Computed values

monoclinic Mn₂NbTe₆ (space group No. 12), biaxially strained by -1.6% in the (010) plane
functional: HSEsol
theoretical electronic band gap: 0.00 eV